Computed values

Task: estimate the HSE06 result for trigonal Al₂GaBP₄ (P3m1).
Answer: theoretical band-gap energy 1.51 eV

Task: estimate the LDA result for tetragonal CuMg₂Si₂ (P4/mbm) (remark: doubtful: it includes the strain energy of another functional's geometry).
Answer: formation energy per atom -0.07 eV atom⁻¹

Q: What does DD-r²SCANH give for trigonal AlSc₂F₉ (P3̄m1) (under biaxial strain of -0.8% in the (0001) plane)?
A: The theoretical direct band gap is 13.56 eV.

Q: What does PET-OMat-S (machine-learned potential) give for orthorhombic In₅Sb₃S₃ (Pmm2)?
A: The formation energy per atom is -0.26 eV atom⁻¹.